Computed values

crystal	system	functional	remark	reaction energy (final less initial state) [eV]
ordinary bond between two Ge atoms close to where nitrided GeO$_2$ meets the (001) face of germanium	1.1 Å into the Ge from interface 2, total charge 0, reaction: among the atoms of Ge-Ge + NH3, a step that breaks Ge-N, Ge-Ge and N-H and forms Ge-H, Ge-H, Ge-O and Ge-N	RPBE	one path at one site in one model; an end point may not be fully relaxed; the path dips below its start; not checked against measurements	0.80
an O vacancy near the interface of SiO2 on Si0.75Ge0.25(001) strained to Si	0.9 Å into the Si0.75Ge0.25 from interface 1, total charge 0, reaction: among the atoms of Si-Si + NH3, a step that breaks N-H and forms Si-H	r²SCAN	one path at one site in one model; not checked against measurements	-0.40
As dangling bond with mixed Al/Ga/In back bonds (one of each) near the As-terminated In$_{0.5}$Ga$_{0.5}$As(001)/Al$_2$O$_3$ interface	1.1 Å into the In0.5Ga0.5As from interface 1, the upper As-terminated (001) face of In0.5Ga0.5As against Al2O3, total charge 0, reaction: As-H + H′2 → As-H′ + HH′	RPBE	one path at one site in one model; an end point may not be fully relaxed; the path dips below its end; not checked against measurements	0.00
an O dangling bond (backed by two Hf) near the interface of amorphous HfO2 on monolayer WSe2	1.2 Å into the amorphous HfO2 from interface 2, total charge 0, reaction: O-H + H′2 → O-H′ + HH′	RPBE	one path at one site in one model; an end point may not be fully relaxed; not checked against measurements	0.00
a Si dangling bond (backed by three Si) near the interface of Al2O3 on Si(001)	0.5 Å into the Si from interface 2, the lower (001) face of Si against Al2O3, total charge 0, reaction: among the atoms of Si-Cl + H2O, a step that breaks Si-Cl, Al-O and O-H and forms Si-O, Al-Cl and O-H	RPBE	one path at one site in one model; the products have a lower arrangement; not checked against measurements	-0.41
an As dangling bond (backed by two Ga and one Al) near the interface of Al2O3 on As-terminated GaAs(001)	1.0 Å into the GaAs from interface 2, the lower As-terminated (001) face of GaAs against Al2O3, total charge -1, reaction: As-H + H in a bond of the channel → bare As + H2	HISS	one path at one site in one model; the bonds that change differ from those named; not checked against measurements	0.00
normal Hf-O bond at the orthorhombic HfO$_2$(100)/amorphous SiO$_2$ interface	0.6 Å into the orthorhombic HfO2 from interface 1, total charge 0, reaction: Hf-O + H2O → Hf-OH + H-O	r2SCAN+rVV10	one path at one site in one model; not checked against measurements	0.31
Ge3≡Ge• dangling bond near the HfO$_2$/Ge(001) interface	0.7 Å into the Ge from interface 2, the lower (001) face of Ge against HfO2, total charge 0, reaction: among the atoms of Ge• + HCl, a step that breaks Ge-Ge, Hf-O and O-H and forms Ge-H and Hf-Cl	LC-ωPBE	one path at one site in one model; an end point may not be fully relaxed; the path dips below its end; the products have a lower arrangement; not checked against measurements	1.82
a regular Al-O bond near the interface of amorphous Al2O3 on monolayer WSe2	1.8 Å into the amorphous Al2O3 from interface 1, total charge 0, reaction: among the atoms of Al-O + H2, a step that breaks Al-O and H-H and forms Al-H, Al-O and O-H	RPBE	one path at one site in one model; not checked against measurements	0.41
a regular Ga-O bond near the interface of amorphous SiO2 on β-Ga2O3(-201)	0.0 Å into the β-Ga2O3 from interface 1, total charge 0, reaction: Ga-O + HF → Ga-F + H-O	r²SCAN	one path at one site in one model; may include a change elsewhere in the stack; not checked against measurements	0.12
•Ga≡N3 defect near the interface of SiO$_2$ on polar-face GaN	0.7 Å into the GaN from interface 1, the Ga face, (0001), of GaN against SiO2, total charge 0, reaction: among the atoms of Ga-H + NH3, a step that breaks Ga-H and N-H and forms Ga-N and H-H	RPBE	one path at one site in one model; not checked against measurements	1.18
nitrogen vacancy (V_N) in the vicinity of the Al$_2$SiO$_5$/GaN(0001) interface	6.2 Å into the GaN from interface 2, the N face, (000-1), of GaN against Al2SiO5, total charge +1, reaction: the N vacancy + H2 → 2 H on its cations	r²SCAN	one path at one site in one model; the H2 is bound to the site; the start was held apart, and is no minimum; not checked against measurements	-1.97
Si• with Ge, O and Si back bonds near the interface of HfO$_2$/SiO$_2$ on Si$_{0.75}$Ge$_{0.25}$(001) coherently strained to Si	0.6 Å into the Si0.75Ge0.25 from interface 1, the upper (001) face of Si0.75Ge0.25 against SiO2, total charge 0, reaction: Si-F → bare Si + F in a nearby bond	r²SCAN	one path at one site in one model; the bonds that change differ from those named; not checked against measurements	2.29
Si dangling-bond trap with three C back-bonds near the nitridated SiO$_2$/4H-SiC interface on the polar faces	0.7 Å into the 4H-SiC from interface 1, the Si face, (0001), of 4H-SiC against nitrided SiO2, total charge 0, reaction: Si• + H2S → Si-SH + H	RPBE	one path at one site in one model; the bonds that change differ from those named; the end was held apart, and is no minimum; not checked against measurements	0.38
V_O near the SiO$_2$/Si$_{0.5}$Ge$_{0.5}$(001) interface, Si$_{0.5}$Ge$_{0.5}$ strained to Si	0.9 Å into the Si0.5Ge0.5 from interface 1, total charge 0, reaction: among the atoms of Si-Si + NH3, a step that breaks N-H and forms Si-H	r2SCAN+rVV10	one path at one site in one model; not checked against measurements	-0.42
near-interface Hf-O bond (regular, non-defective) in the HfO$_2$/GaAs(110) stack	1.8 Å into the amorphous HfO2 from interface 1, the upper (110) face of GaAs against HfO2, total charge 0, reaction: Hf-O + H2 → Hf-H + H-O	RPBE	one path at one site in one model; the reactants have a lower arrangement; the products have a lower arrangement; not checked against measurements	0.77